Within HSE06, an O vacancy near the interface of orthorhombic HfO<sub>2</sub>(100) on amorphous Al<sub>2</sub>O<sub>3</sub> (5.9 Å into orthorhombic HfO<sub>2</sub> from interface 1, site bonded to 3 Hf) (remark: one site in one model; a metastable level; this method missed its lab check) is found to have an ε<sub>vert</sub>(+1 → 0) − E<sub>VBM</sub>(orthorhombic HfO<sub>2</sub>) of 5.15 eV, a reorganization energy in the final charge state, q = +1 → 0 of 1.00 eV, an ε<sub>vert</sub>(0 → +1) − E<sub>VBM</sub>(orthorhombic HfO<sub>2</sub>) of 3.07 eV, a reorganization energy in the final charge state, q = 0 → +1 of 1.08 eV and a configuration coordinate displacement ΔQ for the +1/0 transition of 3.7 amu^½ Å.